DFT results

Within DD-RSH-CAM, interstitial Cr in alpha-GeTe [R3m] is found to have a Cr–Te nearest-neighbour bond length for charge +2 of 2.76 Å and a Cr–Te nearest-neighbour bond length for charge +1 of 2.75 Å. Within HSE, an interstitial chromium atom in Te-I is found to have a Cr–Te nearest-neighbour bond length for charge +2 of 2.73 Å, a Cr–Te nearest-neighbour bond length for charge +1 of 2.78 Å and a Cr–Te nearest-neighbour bond length for charge 0 of 2.63 Å. Cr on Mo's site beside a vacancy of Te in free-standing monolayer 2H-MoTe2 was studied in HSE (remark: such sites, shapes and spins missed their lab check), where its d(Cr–Te) to the nearest neighbour at q = +1 equals 2.62 Å, its Bader charge of the Cr atom in charge state +1 equals 0.84 e, its d(Cr–Te) to the nearest neighbour at q = 0 equals 2.62 Å, its Bader charge of the Cr atom in charge state 0 equals 0.85 e, its d(Cr–Te) to the nearest neighbour at q = -1 equals 2.63 Å and its Bader charge of the Cr atom in charge state -1 equals 0.84 e.